Simulation summary

Q: What does r2SCAN give for Ni2BeGa [Fm-3m]?
A: The ρ_calc is 7.78 g/cc, the formation energy with respect to competing phases is 59 meV atom⁻¹, the cohesive energy of the solid is 4.36 eV atom⁻¹ and the DOS(EF) is 0.51 per eV per atom.